DFT results

At the GGA-PBEsol level, Ca2Pd3Sn2 in #160 shows a bulk modulus of 78 GPa.
According to HSE06 hybrid DFT, LaFeIrSi2 in I-4m2 (remark: doubtful: it includes the strain energy of another functional's geometry) has a heat of formation of -0.70 eV/atom.
According to optB86b-vdW, a neutral Y vacancy defect in YSc4AlN6 in #25 (calculated in a cell of 48 atoms) (remark: doubtful) has a total spin magnetic moment of the cell of 0.118 μB and a highest spin moment of any atom of 0.031 μB.
According to v2-sregTM, Fe3Co3Pt2Ni2 in #6 has an electronic DOS in a window of about ±0.4 eV centered on the Fermi energy of 0.765 states/eV per atom, a spin polarisation of the electronic states near the Fermi level of -55.96 % and a highest spin moment of any atom of 2.842 μB.
According to EAM (force field), WMo4Al in P-1 has a V/N of 16.0 Å3/atom.
According to GGA-PBEsol, neutral H in an interstitial position in MgY2Sn9 in #123 (calculated in a cell of 24 atoms) has an electronic DOS in a window of about ±0.4 eV centered on the Fermi energy of 0.474 states/eV per atom.
According to GAM, ZrNb3Fe8 in R3m has an electronic DOS in a window of about ±0.4 eV centered on the Fermi energy of 0.989 states/eV per atom, a spin polarisation of the electronic states near the Fermi level of 24.20 % and a highest spin moment of any atom of 2.502 μB.
At the r2SCAN meta-GGA level, a (110) slab of Nb2VMo in #225 (8.9-Å-thick slab) shows an electronic DOS in a window of about ±0.2 eV centered on the Fermi energy of 1.126 states/eV per atom.
According to GGA-PBEsol, La3SiC2O9F3 in #38 has a V/N of 12.8 Å3/atom.
According to PBEsol+D3(BJ), an I dopant on a Se site in In3Se in #166 (1 in every 7 substituted) has an electronic DOS in a window of about ±0.4 eV centered on the Fermi energy of 0.406 states/eV per atom.
At the r2SCAN meta-GGA level, CaZn2Al2 in #129 shows a unit cell dimension a of 4.159 Å and a unit-cell parameter c of 11.11 Å.
At the DFT-LDA level, a (100) film of K2CdGeSe4 (ca. 8 Å thick, in the ordered crystal's own setting) shows a conduction band minimum below the vacuum level of 4.18 eV.
At the HSE06 hybrid DFT level, neutral antisite Y on the Cr sublattice in YMnCrSi2 in #119 (25-atom cell, chemical potentials of the pure elements) (remark: doubtful: it includes the strain energy of another functional's geometry) shows a defect formation enthalpy ΔHf of 2.11 eV.
According to r2SCAN meta-GGA, a neutral As vacancy (site 1 of 2) in MnHfAs2O8 in I-4m2 (36-atom cell) (remark: not the ground state) has a calculated width of the largest electronic gap close to EF of 0.612 eV and a calculated highest occupied to lowest unoccupied eigenvalue gap of 0.000 eV.
According to HSE06 hybrid DFT, a neutral O vacancy defect (site 3 of 3) in Ruddlesden-Popper Sr3Mn2O7 (calculated in a cell of 48 atoms) (remark: not the ground state) has a calculated width of the largest electronic gap close to EF of 0.308 eV, a calculated highest occupied to lowest unoccupied eigenvalue gap of 0.000 eV, a total spin magnetic moment of the cell of 26 μB and a highest spin moment of any atom of 3.323 μB.
According to rVV10, a (110) slab of Rb2PtH6 in #225 (6.0-Å-thick slab) has a conduction band minimum below the vacuum level of 1.49 eV.